compound	symmetry	case	functional	remark	E_form [eV]
Ge2 Si1 Sn1	R3m, rhombohedral	neutral V_Sn, 28 atoms per supercell, pure elements as reference	DFT-r2SCAN	doubtful: it includes the strain energy of another functional's geometry	2.79
C5 Hf8	R-3m, rhombohedral	neutral H_i, 26-atom host supercell, C-rich regime	r2SCAN+rVV10	doubtful: it includes the strain energy of another functional's geometry	-0.83
Ge3 Si5	R3m, rhombohedral	neutral V_Ge (site 3 of 3), 32-atom host supercell, Ge-rich regime	rSCAN	doubtful: it includes the strain energy of another functional's geometry	3.62
Hf1 N6 Ti2 Zr3	Cm, monoclinic	neutral N_i, 36 atoms per supercell, pure elements as reference	DFT-PBEsol	doubtful	2.82
C2 Mo1 Si1	P63mc, hexagonal	neutral V_Si, 32 atoms per supercell, pure elements as reference	DFT (LDA)	doubtful: it includes the strain energy of another functional's geometry	4.06
Hf1 Li2 O6 W1	R3, rhombohedral	neutral Li_i, 40 atoms per supercell, pure elements as reference	DFT-PBEsol	doubtful: it includes the strain energy of another functional's geometry	-0.82
Mo1 N2 W1	Pmm2, orthorhombic	neutral V_Mo, 32 atoms per supercell, pure elements as reference	DFT-PBE	-	-1.49
Al3 Cu1 Pt1	P3m1, trigonal	neutral V_Pt, 30 atoms per supercell, pure elements as reference	DFT-PBE	-	3.04
Ba1 O6 Sr1 Ti2	Cm, monoclinic	neutral V_Ti (site 1 of 2), 30 atoms per supercell, pure elements as reference	DFT-PBEsol	-	15.01
TaMoPt4Si6	Pm	neutral Mo-on-Pt antisite (site 2 of 4), 24-atom cell, from the pure elements	DFT-PBE	-	2.10
Al3 Ga1 In2 N6	P3m1, trigonal	neutral Ga_In (site 1 of 2), 36 atoms per supercell, pure elements as reference	PBE+D3(BJ)	doubtful: it includes the strain energy of another functional's geometry	-1.64
Pt1 S1 Se1	P3m1, trigonal	neutral V_Se (site 2 of 2), 24 atoms per supercell, pure elements as reference	DFT-PBE	doubtful: it includes the strain energy of another functional's geometry	1.44